* 10H-SiC in P3m1, (10-11) facet: r2SCAN+rVV10 (remark: may be polar) surface energy γ 3.62 J m⁻²; vs measured: SiC (phase not stated): mean surface energy 2.8 J/m² (ceramic)
* monoclinic Lu<sub>16</sub>Zr<sub>15</sub>TiO<sub>56</sub> in Cm: r²SCAN enthalpy of formation -3.67 eV atom⁻¹
* rhombohedral TlAgO<sub>2</sub> in R-3m, (11-20) facet: r2SCAN+rVV10 E<sub>vac</sub> − E<sub>F</sub> 5.30 eV
* AlNi2Tb in P6_3/mmc: r²SCAN bulk modulus B 98 GPa
* tetragonal Ca<sub>4</sub>MnO<sub>5</sub> in I4/m, (001) facet: r2SCAN+U surface energy γ 0.76 J m⁻²
* tetragonal HfVGe in I4/mmm: r²SCAN bulk modulus B 142 GPa
* tetragonal AgHg<sub>2</sub>AlS<sub>4</sub> in I-42m, Cr dopant on an Al site: the study of a defect (r2SCAN, against HSE06's band edges) defect formation energy at mid-gap under the most favorable growth conditions 0.86 eV
* trigonal TcFeSi in P3m1: r²SCAN site magnetic moment (max.) 2.74 μB, μ<sub>0M</sub> 0.00 T, absolute value of the spin polarization at E<sub>F</sub> 0.00 %, energy by which FM order is favored over the best competing order -26 meV per magnetic atom
* rhombohedral Y<sub>6</sub>MoO<sub>12</sub> in R-3: HSE06 calculated E<sub>g</sub>^dir 3.72 eV
* tetragonal Nb<sub>4</sub>O<sub>5</sub> in P4<sub>2</sub>/nmc: BEEF-vdW enthalpy of formation -2.13 eV atom⁻¹
* LiBeAs in P4/nmm: RPA on RPBE's orbitals, for r2SCAN's lowest face surface formation energy calculated within the random-phase approximation (RPA) 0.46 J m⁻²
* orthorhombic NaFeSnO<sub>4</sub> in Pmc2<sub>1</sub>: HSE06 net magnetization 0.71 Bohr magnetons per atom
* rhombohedral Li<sub>2</sub>MnBr<sub>6</sub> in R-3: r2SCAN+rVV10 exfoliation energy normalised by in-plane area 13.3 meV/Å^2
* monoclinic RbTaO<sub>3</sub>: r2SCAN+rVV10 calculated VBM–CBM gap 4.11 eV
* tetragonal SmBi<sub>2</sub>O<sub>4</sub>Cl in P4/mmm: r²SCAN crystal density 8.07 g/cm3, E<sub>compound</sub> − E<sub>competing</sub> phases -91 meV atom⁻¹
* Bi8Se3 in R-3m, (01-15) surface: r2SCAN+rVV10 E<sub>vac</sub> − E<sub>F</sub> 4.11 eV
* hexagonal BaSb<sub>2</sub>O(BO<sub>3</sub>)<sub>2</sub> in P6<sub>3</sub>/m: r2SCAN+rVV10 net magnetization 0.00 Bohr magnetons per atom
* rhombohedral Zr<sub>5</sub>Pb<sub>2</sub>C<sub>3</sub> in R-3m: r²SCAN G 90 GPa, elastic modulus (E) 221 GPa
* monoclinic Pb<sub>7</sub>ZnSn<sub>8</sub>Te<sub>16</sub> in Cm: HSEsol calculated VBM–CBM gap 0.25 eV
* SrCu2Ga in R-3m, (11-26) surface: r²SCAN surface energy γ 0.97 J m⁻²
* trigonal In<sub>2</sub>Te in P-3m1: r²SCAN G 16 GPa, elastic modulus (E) 41 GPa
* Nb3AlC2 in P63/mmc, (0001) surface: r²SCAN E<sub>vac</sub> − E<sub>F</sub> 3.94 eV
* rhombohedral Cu<sub>4</sub>Sn<sub>7</sub>S<sub>16</sub> in R3m: HSE06 calculated E<sub>g</sub>^dir 1.04 eV, calculated energy gap including spin-orbit interaction 0.99 eV, crystal density 4.58 g/cm3, E<sub>compound</sub> − E<sub>competing</sub> phases 13 meV atom⁻¹; vs measured: Cu4Sn7S16 (trigonal, R-3m): band gap 0.8 eV, density 4.697 g/cm³ (single crystal, calculated from X-ray cell)
* Cu6FeSe8Ti (0 0 1) surface in P-42m: r²SCAN surface energy γ 0.48 J m⁻²
* monoclinic ScSe<sub>2</sub> in C2/m: r²SCAN r2SCAN electronic dielectric constant 8.91
* FeSi-type CrSi: HSE06 calculated VBM–CBM gap 0.00 eV; vs measured: band gap 0 eV (metallic, no gap)
* tetragonal GaOF in P4<sub>1</sub>2<sub>1</sub>2: the study of doping limits (r2SCAN, against HSE06's band edges) n-type pinning energy below the CBM 0.33 eV, VBM-referenced Fermi energy at the hole-doping limit 1.93 eV
* B6Mn2Y in Immm: r²SCAN crystal density 5.34 g/cm3, E<sub>compound</sub> − E<sub>competing</sub> phases 5 meV atom⁻¹, cohesion energy 5.87 eV atom⁻¹, D(E<sub>F</sub>) 0.19 per eV per atom
* CaCu2O4 in I41/a: the study of doping limits (r2SCAN, against HSE06's band edges) n-type pinning energy below the CBM -1.551 eV, VBM-referenced Fermi energy at the hole-doping limit 0.58 eV
* orthorhombic Hf<sub>24</sub>PbSi<sub>15</sub> in Imm2, (010) facet: r²SCAN surface energy γ 2.35 J m⁻²
* monoclinic InGa<sub>2</sub>P<sub>3</sub> in Cc: HSE06 with spin-orbit coupling where it matters, at 300 K density of states effective mass of holes calculated with the HSE06 hybrid functional 0.72 m0
* monoclinic Ti<sub>5</sub>VC<sub>4</sub> in C2/m, dilute H impurity: r²SCAN solution energy of H on the C site -1.41 eV, solution energy of H on the C site at saturation -0.51 eV, relaxation volume of H on the C site -1.3 Å3